DFT results

Q: What does DD-PBE0 on HSE06 geometries give for a carbon interstitial defect (C_{i}) in monoclinic zirconia (No. 14) (charge +3, spin 1/2, about C1 symmetry, nucleus: Zr with 7 O at 2.03 to 2.25 Å and 1 C at 2.65 Å, 2.65 Å from the atom with the most spin) (remark: this charge is never the stable one; the sign means little, as η is near 1)?
A: The quadrupole interaction constant eQV_zz/h for zirconium-91 is -35.8 MHz.